Calculated properties

Q: What does r2SCAN ΔSCF on r2SCAN+rVV10 geometries give for a surface O atom (bonded to Si; accepting an H bond from N, accepting 2 H bonds from O; 0.1 Å below the adsorbate-free surface's top heavy atom) beside reacted Ta(NtBu)(NMe2)3 (turned into C10H29N4Ta (with H2 from the slab, on O)) on α-cristobalite SiO2(101) with 4.9 single silanols per nm² (coverage 0.61 per nm²) (remark: its lab check passed, but had no case like this; other products may be lower)?
A: The O 1s core-level binding energy (CLBE, from the surface's pre-adsorption vacuum level, aligned to one measured peak) is 535.30 eV, the O 1s CLS relative to the substrate component is -2.67 eV, the initial-state O 1s chemical shift referenced to the substrate signal is -1.98 eV and the final-state term of ΔE_B(O 1s) relative to the substrate peak is -0.69 eV.